Formula & Space group & Theory & Result \\
\hline
orthorhombic Co3W & Pmmn, #59 & r2SCAN & ΔEf 0.10 eV atom⁻¹ \\
monoclinic IrNiZr2 & P21/m, #11 & r2SCAN & ε2^inter(0.5 eV) 67; ε2^inter(0.75 eV) 54; ε2^inter(1 eV) 36; ε2^inter(1.25 eV) 30; ε2^inter(1.5 eV) 29; ε2^inter(2 eV) 23 \\
triclinic CaGe2O5 & P-1, #2 & r2SCAN with spin–orbit coupling & valence-band spin splitting Δv 0.00 meV; valence-band spin-splitting strength αv 0.00 eV Å; CB spin splitting 0.00 meV; spin-splitting strength α in the conduction band 0.00 eV Å \\
triclinic Ir2Ni5V2 & P-1, #2 & r2SCAN & product of resistivity and electron mean free path along the least favourable axis 17.2 ×10⁻¹⁶ Ω m² \\
rhombohedral Sn3FeAg2Se8 & R-3m, #166 & r2SCAN & largest on-site spin moment (sphere-integrated) 3.51 Bohr magnetons \\
orthorhombic CdS2O4As2F12 & Fdd2, #43 & r2SCAN & energy above the convex hull 26 meV atom⁻¹; cohesive energy Ec 3.62 eV atom⁻¹; mass density 3.58 g/cm3 \\
cubic SnInPd & F-43m, #216 & r2SCAN & shortest Pd–In distance 2.78 Å; shortest Pd–Sn distance 2.78 Å \\
rhombohedral AlAu4AgSc2 & R-3m, #166 & r2SCAN & 3p-projected electron count per Al site in the occupied bands 2.7; centroid of the occupied Al 3p PDOS (EF = 0) -3.83 eV \\